Simulation summary

HSE06 gives Mg2Cd2Te3S (Cm) (remark: doubtful: it includes the strain energy of another functional's geometry) an enthalpy of formation of -0.9 eV/atom.

r2SCAN predicts that GaBiO3 (P2_1/c) has a CBM effective mass of 1.46 mₑ.

PBEsol gives Ca3MgS3O (Amm2) an enthalpy of formation of -2.2 eV/atom.

WC gives the (110) surface plane of FeMn2Ge (F-43m) (slab thickness = 4.0 Å) a mean density of states in a window of roughly ±0.2 eV centred on EF of 0.847 states/eV per atom, a spin polarisation of the electronic states near the Fermi level of -36.57 % and a maximum site-projected spin moment of 3.855 μ_B.

r2SCAN gives Al3PdHf2 (P6_3/mmc) a mean density of states in a window of roughly ±0.4 eV centred on EF of 0.736 states/eV per atom.

r2SCAN+D3(BJ) predicts that Bi_{Mo} in 3R-moly disulfide (R3m) (1/12 substitution) has a net μ_spin per cell of 1 μ_B and a maximum site-projected spin moment of 0.220 μ_B.

SevenNet-0 (machine-learned potential) gives Ni3Ir3Zr2 (Pmmm) an enthalpy of formation of -0.5 eV/atom.

HSE06 gives neutral O_{i} in BiAcNa2Se4 (P2/m) (32-site supercell) a calculated widest band gap in the vicinity of the Fermi level of 2.030 eV and a calculated energy gap between occupied and unoccupied states of 2.030 eV.

LDA predicts that titanium(IV) oxide (P6_222) has a CBM effective mass of 1.13 mₑ. As measured, TiO2 (anatase, I41/amd) has an electron mass of 1 m_e (smallest effective mass, slightly oxygen-deficient).

MACE-MPA-0+D3(BJ) (machine-learned potential) predicts that zirconium orthogermanate (I4_1/amd) has an elastic constant C44 of 82.22 GPa, an ω_max(Γ) of the simulation cell of 854.0 cm⁻¹, a Hill-averaged Poisson ratio of 0.324, an isotropic aggregate VP of 7.631 km s⁻¹, a polycrystalline transverse sound velocity of 3.893 km s⁻¹ and an elastic Debye temperature θD of 566.6 K.

PBEsol predicts that the (11-20) surface of Zr2Pd3NiAl2 (P3m1) (6.3 Å film) has a mean density of states in a window of roughly ±0.2 eV centred on EF of 0.900 states/eV per atom.

r2SCAN gives Cd substituting for Fe in MgFe2O4 (P2/m) (1 in 8) a net μ_spin per cell of 4.001 μ_B and a maximum site-projected spin moment of 3.850 μ_B.

BLYP predicts that a neutral Ni-on-Ag antisite in Ag2Cu3NiSn2 (Pmm2) (32-atom cell) has a mean density of states in a window of roughly ±0.4 eV centred on EF of 0.393 states/eV per atom.

PBEsol gives YLa5Sb6 (C2/m) a lowest zone-centre optic mode frequency (negative when imaginary) of 66.97 cm⁻¹.

LMBJ predicts that Re substituting for Si in SrSiO3 (Pm-3m) (1 in 8) has a calculated widest band gap in the vicinity of the Fermi level of 2.863 eV and a calculated energy gap between occupied and unoccupied states of 2.863 eV.

PBEsol predicts that the (001) surface plane of PtPS (P2_13) (slab thickness = 11.6 Å) has a calculated lowest direct band-gap energy E_dir of 0.301 eV.